| Compound | System | Functional | Remark | Shortest Cu–O bond [Å] | Longest Cu–O bond length [Å] | Cu–O bond length to the surface [Å] | Height z (z = 0 at the top heavy atom of the adsorbate-free surface) [Å] |
|---|---|---|---|---|---|---|---|
| (101)-oriented α-cristobalite SiO2 with a single-silanol surface concentration of 4.9 × 10¹⁴ cm⁻² | Cu atom (in C5H7CuO2; bonded to 2 O, and to O of the surface) of the adsorbed product of the step O-H* + Cu(acac)2 → O-Cu(acac)* + Hacac, adsorption density 0.61 nm⁻² | r2SCAN+rVV10 | the product may have lower forms | 1.85 | 1.89 | 1.79 | 1.1 |